{"compound": "C", "space_group": "#69", "system": "nanosheet, 2 layers", "method": "r²SCAN+rVV10", "mean nearest-neighbor separation [Å]": 1.417, "vertical distance between the top and bottom atoms [Å]": 3.408, "average interlayer distance d [Å]": 3.408}
{"compound": "AuScSSe", "space_group": "P3m1", "system": "sheet, 3 layers", "method": "PET-MAD-S 1.6+D3(BJ) (machine-learned potential)", "cleavage energy Ecl [J/m2]": 0.43}